Simulation summary

crystal & symmetry & system & functional & remark & result \\
\hline
cubic ordered BaTe0.25Se0.75 & Im-3m & - & r²SCAN & doubtful: the cell and its end members may not have kept one structure & energy of mixing ΔE_mix (reference states: BaTe and BaSe, both in space group Pm-3m) 28.65 meV/atom \\
monoclinic Fe5Co3B8 & Cm & - & OFR2 & - & magnetization M 0.35 μB per atom \\
triclinic In2Al5P3As4 & P1 & neutral indium-site vacancy (V_In) (next to 1 As and 3 P), supercell of 42 atoms & r²SCAN & - & cell spin magnetic moment 1.013 μB; maximum local spin moment 0.256 μB \\
trigonal AsSeCl & P3m1 & - & DFT-LDA & - & V/N 22.5 A^3/atom \\